Simulation summary

We ran r2SCAN+rVV10 with PBEsol's Born charges and ε∞ on KNbO3 perovskite ((111) epilayer, in-plane strain -2%, space group R3m, pseudocubic a ≤ b ≤ c, monodomain, strain clamped, T = 0 K) (remark: this method missed its lab check; the cell is polar, so this may be a frozen ferroelectric's response) and found that its lowest principal static permittivity is 38.7, its middle principal static permittivity is 58.1 and its highest principal static permittivity is 58.1. We ran DFT (LDA) on Y-substituted perovskite SrZrO3 (1 Y_Zr + 1 H_i per 8 f.u.) (lowest-energy configuration found, zero stress, space group P1, pseudocubic axes a ≤ b ≤ c, single-domain response at 0 K and constant strain) (remark: the same calculation in r2SCAN+rVV10 missed its lab check; the cell is polar, so this may be a frozen ferroelectric's response) and found that its lowest principal static permittivity is 27.3, its middle principal static permittivity is 32.3 and its highest principal static permittivity is 35.3. We ran DFT-PBEsol on perovskite GdScO3 ((111) film at 0% biaxial strain, space group P21/c, pseudocubic axes a ≤ b ≤ c, single domain at 0 K and fixed strain) (remark: not checked against measurements; functionals give different space groups) and found that its lowest principal static permittivity is 23.9, its middle principal static permittivity is 30.8 and its highest principal static permittivity is 33.6. When a superlattice of alternating (111) layers of perovskite BaTiO3 and CaTiO3 (1 and 1 cation planes in turn, stress-free, space group R3, pseudocubic axes a ≤ b ≤ c, single domain at 0 K and fixed strain) is calculated with r2SCAN+rVV10 with PBEsol's Born charges and ε∞ (remark: this method missed its lab check; the cell is polar, so this may be a frozen ferroelectric's response), the lowest principal static permittivity is 37.3, the middle principal static permittivity is 66.8 and the highest principal static permittivity is 66.8. We ran DFT (LDA) on Be-substituted rocksalt ZnO (1 Be_Zn per 16-f.u. cell) (single-domain R3m phase at 0 K, strain fixed at the stress-free geometry, pseudocubic a ≤ b ≤ c) (remark: the same calculation in r2SCAN+rVV10 missed its lab check) and found that its lowest principal static permittivity is 23.0, its middle principal static permittivity is 24.0 and its highest principal static permittivity is 24.0.